A phosphorus atom occupying a tellurium lattice site (P<sub>Te</sub>) (7-fold site) in Sc7 Si2 Te2 (Imm2, No. 44) (on 1 of 6 sublattice sites) was studied in SevenNet-l3i5 (machine-learned potential), where its substitution energy equals -0.61 eV.

Within r2SCAN+SOC, Nb substituting for Ta in Ti2TaRu4Al (R3m) (1 in 4) is found to have a substitution energy of 0.36 eV.

Within r²SCAN, a germanium atom occupying a silicon lattice site (Ge<sub>Si</sub>) in Ca1 Mn1 Ru1 Si2 (I-4m2, No. 119) (on 1 of 10 sublattice sites) is found to have a substitution energy of 0.24 eV.

A titanium atom occupying a tantalum lattice site (Ti<sub>Ta</sub>) in Bi1 K4 O12 Ta3 (Im-3m, No. 229) (on 1 of 6 sublattice sites) was studied in r²SCAN, where its substitution energy equals 2.56 eV.